crystal & symmetry & case & theory & remark & result \\
\hline
Ga$_3$In$_4$P$_3$As$_4$ & R3m, rhombohedral & - & r2SCAN & - & hole mass (harmonic mean over directions) 0.109 m_e \\
AlGeTe$_3$ & P-31m, trigonal & in the unit cell of InGeTe$_3$ & HSE06 & - & computed band gap 1.26 eV \\
C$_{18}$H$_8$N$_4$O$_2$ & C2/m, monoclinic & uniaxially strained by +2% along [100] & r²SCAN+D3(BJ)-ATM & doubtful & hole mass (harmonic mean over directions) 1.959 m_e \\
Fe$_2$SrO$_6$ & P6$_3$/mcm, hexagonal & in the unit cell of SrRu$_2$O$_6$ & PBEsol+U & - & net moment 0.67 μB/atom \\